{"formula": "monoclinic neptunium disilicide", "sg": "C2/c", "case": "under uniaxial strain of +1.2% in the [010] direction", "xc": "GGA-PBEsol", "magnetization M [μB per atom]": 0.00}
{"formula": "trigonal Br6CdCrK", "sg": "P312", "case": "+1% (0001) biaxial strain", "xc": "DFT-LDA", "magnetization M [μB per atom]": 0.33}
{"formula": "tetragonal Al2FeIr2MnNb2", "sg": "P-4m2", "xc": "PBEsol+SOC", "magnetization M [μB per atom]": 0.11}
{"formula": "monoclinic Co3Cu2Ru2", "sg": "C2/m", "case": "constrained to the Co3Ni2Cu2 lattice", "xc": "r2SCAN meta-GGA", "magnetization M [μB per atom]": 0.90}
{"formula": "triclinic CrNi2S4", "sg": "P-1", "xc": "r2SCAN meta-GGA", "remark": "not the ground state", "magnetization M [μB per atom]": 0.00}
{"formula": "Pt3Ni", "sg": "P63/mmc", "case": "at 8 GPa", "xc": "TASK", "magnetization M [μB per atom]": 0.40}
{"formula": "Cu2CrSiSe4", "sg": "Pmn21", "xc": "vdW-DF2", "magnetization M [μB per atom]": 0.50}
{"formula": "tetragonal CoMnZn2", "sg": "I4/mmm", "case": "at a pressure of 6 GPa", "xc": "WC", "magnetization M [μB per atom]": 1.06}
{"formula": "orthorhombic lanthanum orthoferrite", "sg": "Imma", "case": "-0.8% (001) biaxial strain", "lab value": "unstrained LaFeO3 (orthorhombic perovskite, Pnma): saturation moment per atom = 0.0088 μB (single crystal, in a saturating field, weak ferromagnetic moment of canted antiferromagnet)", "xc": "r2SCAN meta-GGA", "magnetization M [μB per atom]": 0.98}
{"formula": "orthorhombic AsOSiV", "sg": "Pmma", "xc": "r2SCAN meta-GGA", "magnetization M [μB per atom]": 0.51}
{"formula": "monoclinic IrLa2O6Zn", "sg": "P21/c", "case": "at a pressure of 7.5 GPa", "xc": "optB88-vdW", "magnetization M [μB per atom]": 0.09}
{"formula": "MnCd2Bi3S6", "sg": "C2/m", "xc": "GGA-PBEsol", "remark": "not the ground state", "magnetization M [μB per atom]": 0.24}